## SnGa2ZnAs4 [I-4]
r2SCAN+rVV10 results
magnetic moment: 0.00 μB per atom

## CuNbZr [P4/nmm], spin-orbit: if heavy
anisotropic Eliashberg theory in r2SCAN results
anisotropic Eliashberg Tc with the r2SCAN functional (incl. SOC correction, if any): 5.2 K